Computed values

Calculations on YSbO3 [Pnma] with r2SCAN+rVV10 yield an elastic shear modulus of 53 GPa and an E of 139 GPa.
With r2SCAN, we obtain for ScTc2 [I4/mmm] an elastic shear modulus of 107 GPa and an E of 269 GPa.
Calculations on Ho13Cr5Sb6O42 [C2/m, #12] with r2SCAN+U yield an elastic shear modulus of 107 GPa and an E of 270 GPa.
With PBEsol, we obtain for PbCuOSe [P4/nmm, #129] an elastic shear modulus of 19 GPa and an E of 48 GPa.
With r2SCAN, we obtain for Ba4NiO5 [P4/nmm] an elastic shear modulus of 39 GPa and an E of 102 GPa.
With r2SCAN+U, we obtain for SrHfV2O8 [P2_1/c, #14] an elastic shear modulus of 55 GPa and an E of 144 GPa.
Calculations on Zn2SnGeP4 [I-4, #82] with r2SCAN yield an elastic shear modulus of 49 GPa and an E of 121 GPa.
Calculations on OsMo2Te4 [P-1, #2] with r2SCAN+rVV10 yield an elastic shear modulus of 28 GPa and an E of 71 GPa.
Calculations on In3Te [R-3m, #166] with r2SCAN+rVV10 yield an elastic shear modulus of 19 GPa and an E of 49 GPa.
With r2SCAN, we obtain for GaCr2Te4 [Fd-3m, #227] an elastic shear modulus of 22 GPa and an E of 57 GPa.
Calculations on Ra6Pt2TlBi [Pmn2_1, #31] with r2SCAN+rVV10 yield an elastic shear modulus of 11 GPa and an E of 29 GPa.
With r2SCAN+rVV10, we obtain for BiInO3 (bismuth indate) [R3c, #161] an elastic shear modulus of 33 GPa and an E of 90 GPa.
Calculations on CuAu3Ga3AlTe8 [P-4, #81] with r2SCAN+rVV10 yield an elastic shear modulus of 22 GPa and an E of 58 GPa.
Calculations on CoRhIrS4 [Imma, #74] with r2SCAN+rVV10 yield an elastic shear modulus of 54 GPa and an E of 140 GPa.
With r2SCAN+rVV10, we obtain for IrTe3 [Pnnm, #58] an elastic shear modulus of 44 GPa and an E of 111 GPa.
Calculations on Gd2Mo4O15 [P-1, #2] with r2SCAN yield an elastic shear modulus of 33 GPa and an E of 84 GPa.